| crystal | symmetry | case | functional | remark | result |
|---|---|---|---|---|---|
| Cu<sub>2</sub>In | C2/c, No. 15 | -1.2% biaxial strain in the (010) plane | CHGNet 0.3.0 (machine-learned potential) | - | energy relative to the unstrained cell 1.069 meV/atom; mean in-plane stress, positive in tension -0.965 GPa |
| Li<sub>2</sub>SrCaAs<sub>2</sub> | P-3m1, No. 164 | - | PET-MAD-S 1.6 (machine-learned potential) | without LO-TO splitting | highest zone-center phonon 410 cm⁻¹ |